compound, space group, theory, remark, Pugh's ductility index (B/G), longitudinal wave velocity [km/s], transverse speed of sound [km/s], vm [km/s], T_Debye [K], amorphous limit of the lattice thermal conductivity [W m-1 K-1]
DyPd2In, Fm-3m, DFT-r2SCAN, "metallic, and in good metals electrons carry most of the heat", 3.32, 3.91, 1.81, 2.04, 227, 0.59
Ba2Mg12Ge7, "P-3, trigonal", DFT-r2SCAN, -, 1.24, 5.28, 3.29, 3.63, 382, 0.83